Computed values

GaInSb (Ga content 62.2%) (F-43m), randomly mixed alloy; r2SCAN+rVV10; alloy formation energy relative to the end members 13.3 meV per atom; interaction parameter Ω 0.114 eV per shared site; volumetric mass density 5.64 g/cm^3; deviation from Vegard's law, (V − V_Vegard)/V_Vegard 0.0 %